{"formula": "S2Se2SnW", "case": "Te substitutional on Se (TeSe) (2-fold site) in a sheet, doped with 8.33% tellurium", "xc": "LDA", "DOS near EF (about ±0.4 eV) [states/eV per atom]": 0.395}
{"formula": "Co3CuAl4", "sg": "P4/mmm", "case": "neutral Cu-on-Al antisite (8-fold site), 32-atom cell", "xc": "HSE06", "DOS near EF (about ±0.4 eV) [states/eV per atom]": 0.197}
{"formula": "tetragonal Pd5Ti3", "sg": "P4/mmm", "case": "Ni substitutional on Ti (NiTi) (next to 9 Pd and 5 Ti), 1/12 substitution", "xc": "r²SCAN", "DOS near EF (about ±0.4 eV) [states/eV per atom]": 0.637}
{"formula": "tetragonal MgY2", "sg": "P4/mmm", "case": "La substitutional on Y (LaY) (13-fold site), 1/16 substitution", "xc": "optB88-vdW", "DOS near EF (about ±0.4 eV) [states/eV per atom]": 1.285}